* molybdenum interstitial in amorphous Ti$_{35}$Al$_{15}$N$_{50}$, initial guess: largest voids, structure relaxed, mean across sites: PBEsol on r²SCAN geometries (remark: not checked against measurements; a learned potential made the glass) solution energy (against bulk Mo) 0.74 eV
* single adsorbed Mo atom on Mo(110) surface-alloyed with W to 25% of the top layer: RPBE (remark: the same calculation in r2SCAN+rVV10 missed its lab check on metal adatoms; the added element's arrangement is assumed) adsorption energy from the free atom (negative if bound) -4.764 eV
* InGaZnO$_{4}$ (amorphous, low density, 4.75 g/cm³), In atom (bonded to 6 O at 2.06 to 2.56 Å), non-defective cell, melt-quench realization 1: DFT-r2SCAN (remark: such values missed their lab check, which had only other elements; a learned potential made the glass) quadrupole coupling C_Q of ¹¹⁵In 360 MHz, field-gradient asymmetry η 0.44
* CH$_{3}$N(CH$_{3}$)CH$_{2}$CHN(C)CH$_{3}$/CoAl(110) with mixed Al/Co termination: optB88-vdW//rev-vdW-DF2 (remark: the same calculation in rev-vdW-DF2 missed its lab check) formation energy (against CH4(g), NH3(g) and H2(g)) 5.33 eV